Calculated properties

With r2SCAN+D3(BJ)-ATM, we obtain for Se substituting for Cl (12-fold site) in Ba2SrCl6 (P-62m) (1 in 36) a computed largest energy gap near the Fermi level of 2.725 eV and a computed gap between the highest occupied and lowest unoccupied levels of 0.878 eV.